near-interface N_O in an a-SiO2/a-InGaZnO4 stack, 3.0 Å into the amorphous InGaZnO4 from interface 1
functional: HISS
remark: one site in one model; one charge is only metastable; the glass itself may hold the carrier; includes a wider rearrangement of the stack; an unsure charge correction; the same calculation in HSE06 missed its lab check
defect level (+5/+4) above EV of a-InGaZnO4: 3.61 eV

near-interface oxygen vacancy in the a-HfO2/a-InGaZnO4 stack with 2 La substituted for 2 Hf next to the vacancy, 5.7 Å into the amorphous HfO2 from interface 1
functional: TASK
remark: one site in one model; a metastable level in HSE06; involves a charge at which the stack's own anions bond to each other; the same calculation in HSE06 missed its lab check
defect level (+2/+1) above EV of a-InGaZnO4: 1.33 eV

near-interface N_O in an a-Al2O3/a-InGaZnO4 stack, 5.2 Å into the amorphous Al2O3 from interface 2, at a site bonded to 3 Al
functional: r²SCAN
remark: one site in one model; one charge is only metastable; the same calculation in HSE06 missed its lab check
defect level (0/-1) above EV of a-InGaZnO4: 1.83 eV